Relaxed structures from a DFT study of CH3CHCH adsorbed on Al-terminated NiAl(100)

They can include metastable forms and reference structures, such as a clean host or a free molecule. Learned potentials proposed many of the starting structures, and made any amorphous part.

A slab (Al48C3H5Ni36), relaxed in rev-vdW-DF2 with the first 48 atoms held:
92
Lattice="10.3862 0 0 -3.9947 9.5872 0 0 0 25" pbc="T T F"
Al 1.997 0.4 6
Al 5.992 1.198 6
Al -0.399 1.997 6
Al 3.595 2.796 6
Al 7.59 3.595 6
Al 1.198 4.394 6
Al 5.193 5.193 6
Al -1.198 5.992 6
Al 2.796 6.791 6
Al 6.791 7.59 6
Al 0.399 8.389 6
Al 4.394 9.188 6
Ni 0 0 7.44
Ni 3.995 0.799 7.44
Ni 7.989 1.598 7.44
Ni 1.598 2.397 7.44
Ni 5.593 3.196 7.44
Ni -0.799 3.995 7.44
Ni 3.196 4.794 7.44
Ni 7.19 5.593 7.44
Ni 0.799 6.392 7.44
Ni 4.794 7.19 7.44
Ni -1.598 7.989 7.44
Ni 2.397 8.788 7.44
Al 1.997 0.4 8.881
Al 5.992 1.198 8.881
Al -0.399 1.997 8.881
Al 3.595 2.796 8.881
Al 7.59 3.595 8.881
Al 1.198 4.394 8.881
Al 5.193 5.193 8.881
Al -1.198 5.992 8.881
Al 2.796 6.791 8.881
Al 6.791 7.59 8.881
Al 0.399 8.389 8.881
Al 4.394 9.188 8.881
Ni 0 0 10.321
Ni 3.995 0.799 10.321
Ni 7.989 1.598 10.321
Ni 1.598 2.397 10.321
Ni 5.593 3.196 10.321
Ni -0.799 3.995 10.321
Ni 3.196 4.794 10.321
Ni 7.19 5.593 10.321
Ni 0.799 6.392 10.321
Ni 4.794 7.19 10.321
Ni -1.598 7.989 10.321
Ni 2.397 8.788 10.321
Al -1.163 5.996 11.733
Al 1.982 0.368 11.782
Al 5.996 1.234 11.783
Al -0.393 1.955 11.795
Al 3.621 2.814 11.777
Al 7.601 3.557 11.767
Al 1.225 4.389 11.78
Al 5.172 5.198 11.771
Al 2.782 6.8 11.772
Al 6.777 7.614 11.771
Al 0.368 8.379 11.774
Al 4.384 9.221 11.794
Ni 7.229 5.583 13.021
Ni 3.98 0.795 13.223
Ni 1.656 2.364 13.183
Ni -0.781 3.96 13.211
Ni 4.773 7.205 13.189
Ni 2.321 8.847 13.2
Ni 5.64 3.298 13.317
Ni 3.216 4.839 13.333
Ni 0.826 6.373 13.274
Ni -1.678 7.926 13.34
Ni 8.007 1.636 13.388
Ni 6.367 9.499 13.39
Al -1.189 5.921 14.528
Al 2.007 0.391 14.626
Al 5.957 1.246 14.614
Al -0.327 1.998 14.632
Al 3.615 2.792 14.611
Al 1.21 4.341 14.625
Al 2.784 6.867 14.628
Al 0.363 8.383 14.608
Al 4.316 9.157 14.636
Al 7.623 3.703 14.686
Al 5.181 5.252 14.716
Al 6.738 7.454 14.734
C 6.429 5.989 16.115
C 7.594 5.003 16.325
H -1.795 5.585 16.421
H 5.993 6.341 17.069
H 6.629 3.621 17.689
C 7.537 4.247 17.659
H 8.408 3.587 17.798
H 7.49 4.941 18.516

A slab (Al48C3H5Ni36), relaxed in rev-vdW-DF2 with the first 48 atoms held:
92
Lattice="10.3862 0 0 -3.9947 9.5872 0 0 0 25" pbc="T T F"
Al 1.997 0.4 6
Al 5.992 1.198 6
Al -0.399 1.997 6
Al 3.595 2.796 6
Al 7.59 3.595 6
Al 1.198 4.394 6
Al 5.193 5.193 6
Al -1.198 5.992 6
Al 2.796 6.791 6
Al 6.791 7.59 6
Al 0.399 8.389 6
Al 4.394 9.188 6
Ni 0 0 7.44
Ni 3.995 0.799 7.44
Ni 7.989 1.598 7.44
Ni 1.598 2.397 7.44
Ni 5.593 3.196 7.44
Ni -0.799 3.995 7.44
Ni 3.196 4.794 7.44
Ni 7.19 5.593 7.44
Ni 0.799 6.392 7.44
Ni 4.794 7.19 7.44
Ni -1.598 7.989 7.44
Ni 2.397 8.788 7.44
Al 1.997 0.4 8.881
Al 5.992 1.198 8.881
Al -0.399 1.997 8.881
Al 3.595 2.796 8.881
Al 7.59 3.595 8.881
Al 1.198 4.394 8.881
Al 5.193 5.193 8.881
Al -1.198 5.992 8.881
Al 2.796 6.791 8.881
Al 6.791 7.59 8.881
Al 0.399 8.389 8.881
Al 4.394 9.188 8.881
Ni 0 0 10.321
Ni 3.995 0.799 10.321
Ni 7.989 1.598 10.321
Ni 1.598 2.397 10.321
Ni 5.593 3.196 10.321
Ni -0.799 3.995 10.321
Ni 3.196 4.794 10.321
Ni 7.19 5.593 10.321
Ni 0.799 6.392 10.321
Ni 4.794 7.19 10.321
Ni -1.598 7.989 10.321
Ni 2.397 8.788 10.321
Al -0.361 1.986 11.729
Al 1.986 0.386 11.791
Al 5.978 1.209 11.773
Al 3.622 2.81 11.784
Al 7.578 3.623 11.763
Al 1.2 4.383 11.754
Al 5.198 5.218 11.815
Al -1.226 5.982 11.761
Al 2.817 6.801 11.765
Al 6.768 7.562 11.816
Al 0.387 8.398 11.752
Al 4.4 9.165 11.785
Ni 8.023 1.631 13.051
Ni 0.779 6.375 13.134
Ni 1.661 2.412 13.241
Ni -0.815 3.982 13.246
Ni 3.163 4.854 13.233
Ni -1.59 7.949 13.22
Ni 2.381 8.802 13.18
Ni 4 0.796 13.286
Ni 5.668 3.184 13.321
Ni 7.222 5.504 13.373
Ni 6.321 9.527 13.351
Ni 4.726 7.294 13.452
Al -0.35 1.997 14.472
Al 2.003 0.374 14.604
Al 3.611 2.842 14.622
Al 1.185 4.416 14.597
Al 5.154 5.196 14.621
Al -1.146 5.98 14.626
Al 2.694 6.832 14.633
Al 0.398 8.344 14.591
Al 5.95 1.151 14.68
Al 6.823 7.547 14.653
Al 7.649 3.48 14.768
Al 4.271 9.379 14.788
C 7.278 0.954 16.167
C 7.752 2.384 16.523
H -0.457 2.009 16.689
H 6.952 0.381 17.057
H 6.986 2.85 17.177
C 9.074 2.424 17.287
H -1.008 3.441 17.583
H 9.046 1.779 18.185
